DFT results

crystal, system, functional, isotropic ¹⁷O hyperfine constant A_iso [MHz], electron–nuclear dipolar coupling constant T for ¹⁷O (A∥ = A_iso + 2T) [MHz], ¹⁷O quadrupole coupling constant [MHz], net spin within the atom's Voronoi cell [electrons]
baddeleyite-type HfO2, "Tc dopant on a Hf site, charge +2, spin 1/2, about C1 symmetry, nucleus: O with 1 Tc at 2.00 Å and 3 Hf at 2.22 to 2.38 Å, 2.0 Å from the atom with the most spin", PBEsol on HSE06 geometries, -1.17, -9.68, -4.63, 0.054